DFT results

Crystal  Symmetry  Case  Method  Remark  Result
hexagonal Y2O2S  P-3m1  at 600 K  r²SCAN  -  phononic part of the thermal conductivity for heat flow along the crystallographic a axis 8.1 W/mK; b-direction phonon thermal conductivity kph 8.1 W/mK; lattice thermal conductivity κl in the c direction 5.9 W/mK
beta-Ca3Al2N4  -  -  r²SCAN  -  r.m.s. amplitude of vibration of calcium parallel to the a axis at 298 K 0.077 angstrom; root mean square displacement (RMSD) of Ca along the crystallographic b axis at 298 K 0.077 angstrom; √⟨u_c²⟩ of Ca at 298 K 0.093 angstrom; r.m.s. amplitude of vibration of aluminum parallel to the a axis at 298 K 0.064 angstrom; root mean square displacement (RMSD) of Al along the crystallographic b axis at 298 K 0.061 angstrom; √⟨u_c²⟩ of Al at 298 K 0.063 angstrom
α-MoB  -  300 K  r²SCAN  metallic, and in good metals electrons carry most of the heat; the lattice part leaves out scattering by electrons, so may be too high  κe (Wiedemann–Franz, 300 K) 55 W/mK; phononic part of the thermal conductivity for heat flow along the crystallographic a axis 47 W/mK; b-direction phonon thermal conductivity kph 47 W/mK; lattice thermal conductivity κl in the c direction 33 W/mK
Bi4Ti3O12  Pc  holes  r²SCAN with spin–orbit coupling  The holes are so heavy that they may hop rather than move in bands, which the calculation assumes  Seebeck coefficient α for a doping density of 1e+18/cm³ at 900 K 799 μV K⁻¹; Seebeck coefficient α for a doping density of 1e+19/cm³ at 900 K 601 μV K⁻¹; Seebeck coefficient α for a doping density of 1e+20/cm³ at 900 K 402 μV K⁻¹; Seebeck coefficient α for a doping density of 1e+21/cm³ at 900 K 204 μV K⁻¹
L10 MnGa  -  300 K  r²SCAN  -  Λ_median of heat-carrying phonons 14 nm; median phonon group velocity (heat-carrying modes) 2.3 km/s; median relaxation time of heat-carrying phonons 5.4 ps
CaRu2P2  I4/mmm  holes  HSE06 with spin–orbit coupling  -  Seebeck coefficient α for a doping density of 1e+18/cm³ at 600 K -2 μV K⁻¹; Seebeck coefficient α for a doping density of 1e+19/cm³ at 600 K -2 μV K⁻¹; Seebeck coefficient α for a doping density of 1e+20/cm³ at 600 K -2 μV K⁻¹; Seebeck coefficient α for a doping density of 1e+21/cm³ at 600 K -2 μV K⁻¹
monoclinic V2OF4  C2/c  -  r²SCAN+U  -  root-mean-square displacement of V along one axis at 298 K 0.073 angstrom; root-mean-square displacement of O along one axis at 298 K 0.091 angstrom; root-mean-square displacement of F along one axis at 298 K 0.098 angstrom
trigonal Mg2Ga2S5  P-3m1  hole transport  r²SCAN with spin–orbit coupling  -  Seebeck coefficient α for a doping density of 1e+18/cm³ at 600 K 707 μV K⁻¹; Seebeck coefficient α for a doping density of 1e+19/cm³ at 600 K 509 μV K⁻¹; Seebeck coefficient α for a doping density of 1e+20/cm³ at 600 K 311 μV K⁻¹; Seebeck coefficient α for a doping density of 1e+21/cm³ at 600 K 114 μV K⁻¹
orthorhombic SrMgSn  Pnma  -  r²SCAN  -  average on-site IFC (Sr) 56 N/m; average on-site IFC (Mg) 57 N/m; average on-site IFC (Sn) 75 N/m
K4BaU3O12  Im-3m  -  r²SCAN with spin–orbit coupling  -  intrinsic thermopower at 900 K 952 μV K⁻¹
orthorhombic Ba2ZnBi2  Ibam  hole transport  r²SCAN with spin–orbit coupling  The undoped crystal's own electrons and holes change the coefficient by 10 μV/K or more up to 10²⁰ per cm³ at 300 K, up to 10²⁰ at 600 K and up to 10²⁰ at 900 K, and the second set's often at heavier doping and lower temperature too. Those values hang on the overlap, and on giving electrons and holes the same relaxation time. r2SCAN can close a real gap. HSE06 gives these bands no gap  Seebeck coefficient α for a doping density of 1e+18/cm³ at 900 K 18 μV K⁻¹; Seebeck coefficient α for a doping density of 1e+19/cm³ at 900 K 21 μV K⁻¹; Seebeck coefficient α for a doping density of 1e+20/cm³ at 900 K 51 μV K⁻¹; Seebeck coefficient α for a doping density of 1e+21/cm³ at 900 K 57 μV K⁻¹
inverse spinel Zn2SnO4  Imma  electron carriers  r²SCAN with spin–orbit coupling  -  Seebeck coefficient α for a doping density of 1e+18/cm³ at 300 K -314 μV K⁻¹; Seebeck coefficient α for a doping density of 1e+19/cm³ at 300 K -136 μV K⁻¹; Seebeck coefficient α for a doping density of 1e+20/cm³ at 300 K -36 μV K⁻¹
triclinic Cr2MoSiO6  P1  300 K  r²SCAN+U  -  frequency ω at which the normalized cumulative κL reaches 50% 88 cm^-1; frequency ω at which the normalized cumulative κL reaches 90% 182 cm^-1
monoclinic SrAg2SnF8  P2/m  -  r²SCAN  -  r.m.s. amplitude of vibration of tin parallel to the a axis at 298 K 0.124 angstrom; root mean square displacement (RMSD) of Sn along the crystallographic b axis at 298 K 0.083 angstrom; √⟨u_c²⟩ of Sn at 298 K 0.120 angstrom; r.m.s. amplitude of vibration of fluorine parallel to the a axis at 298 K 0.146 angstrom; root mean square displacement (RMSD) of F along the crystallographic b axis at 298 K 0.130 angstrom; √⟨u_c²⟩ of F at 298 K 0.149 angstrom
triclinic Sn5O2(PO4)2  P-1  electron carriers  HSE06 with spin–orbit coupling  -  Seebeck coefficient α for a doping density of 1e+18/cm³ at 600 K -566 μV K⁻¹; Seebeck coefficient α for a doping density of 1e+19/cm³ at 600 K -368 μV K⁻¹; Seebeck coefficient α for a doping density of 1e+20/cm³ at 600 K -174 μV K⁻¹; Seebeck coefficient α for a doping density of 1e+21/cm³ at 600 K -43 μV K⁻¹
cubic In7AlAs8  F-43m  electron carriers  r²SCAN with spin–orbit coupling  The undoped crystal's own electrons and holes change the coefficient by 10 μV/K or more up to 10¹⁸ per cm³ at 900 K, and the second set's often at heavier doping and lower temperature too. Those values hang on the gap, and on giving electrons and holes the same relaxation time. r2SCAN usually makes a gap too narrow. HSE06 gives these bands a gap of 0.63 eV  Seebeck coefficient α for a doping density of 1e+18/cm³ at 300 K -100 μV K⁻¹; Seebeck coefficient α for a doping density of 1e+19/cm³ at 300 K -35 μV K⁻¹
monoclinic Ca4Pd4Si3  C2/c  -  PBEsol  -  Drude plasma energy 2.6 eV; rms electron speed at EF 0.35 ×10⁶ m/s; total DOS at the Fermi level (both spins) 0.41 per eV per atom; total e–ph coupling constant 0.37; transport e-ph coupling strength (λtr) 0.36; λtr-weighted median phonon energy 14 meV
monoclinic Zr3O3N2  Cm  electron carriers  HSE06 with spin–orbit coupling  -  Seebeck coefficient α for a doping density of 1e+18/cm³ at 600 K -646 μV K⁻¹; Seebeck coefficient α for a doping density of 1e+19/cm³ at 600 K -448 μV K⁻¹; Seebeck coefficient α for a doping density of 1e+20/cm³ at 600 K -253 μV K⁻¹; Seebeck coefficient α for a doping density of 1e+21/cm³ at 600 K -73 μV K⁻¹
johannsenite (CaMnSi2O6)  -  300 K  r²SCAN+U  -  frequency at 50% cumulative lattice thermal conductivity for 100 nm grains 117 cm^-1; frequency at 90% cumulative lattice thermal conductivity for 100 nm grains 392 cm^-1
chopinite Mg3(PO4)2  -  electron carriers  r²SCAN with spin–orbit coupling  -  Seebeck coefficient α for a doping density of 1e+18/cm³ at 600 K -487 μV K⁻¹; Seebeck coefficient α for a doping density of 1e+19/cm³ at 600 K -292 μV K⁻¹; Seebeck coefficient α for a doping density of 1e+20/cm³ at 600 K -120 μV K⁻¹
cubic In4GeS4  Pa-3  hole transport  r²SCAN with spin–orbit coupling  -  Seebeck coefficient α for a doping density of 1e+18/cm³ at 600 K 656 μV K⁻¹; Seebeck coefficient α for a doping density of 1e+19/cm³ at 600 K 458 μV K⁻¹; Seebeck coefficient α for a doping density of 1e+20/cm³ at 600 K 263 μV K⁻¹; Seebeck coefficient α for a doping density of 1e+21/cm³ at 600 K 86 μV K⁻¹
monoclinic Cd2OS  Cm  electron carriers  HSE06 with spin–orbit coupling  -  Seebeck coefficient α for a doping density of 1e+18/cm³ at 900 K -404 μV K⁻¹; Seebeck coefficient α for a doping density of 1e+19/cm³ at 900 K -216 μV K⁻¹; Seebeck coefficient α for a doping density of 1e+20/cm³ at 900 K -77 μV K⁻¹
triclinic Ba2BiO4  P1  electron carriers  r²SCAN with spin–orbit coupling  The undoped crystal's own electrons and holes change the coefficient by 10 μV/K or more up to 10¹⁸ per cm³ at 300 K, up to 10¹⁹ at 600 K and up to 10²⁰ at 900 K, and the second set's often at heavier doping and lower temperature too. Those values hang on the gap, and on giving electrons and holes the same relaxation time. r2SCAN usually makes a gap too narrow. HSE06 gives these bands a gap of 0.59 eV  Seebeck coefficient α for a doping density of 1e+18/cm³ at 300 K -354 μV K⁻¹; Seebeck coefficient α for a doping density of 1e+19/cm³ at 300 K -335 μV K⁻¹; Seebeck coefficient α for a doping density of 1e+20/cm³ at 300 K -152 μV K⁻¹; Seebeck coefficient α for a doping density of 1e+21/cm³ at 300 K -27 μV K⁻¹
tetragonal Dy2Be2GeO7  P-421m  -  r²SCAN  -  maximum thickness-shear-mode (TSM) coupling coefficient k² 0.7 %; largest effective e31 of a substrate-clamped film 0.30 C/m2; maximum harvesting FOM (e31,f)²/(ε_0ε_r) 0.79 GPa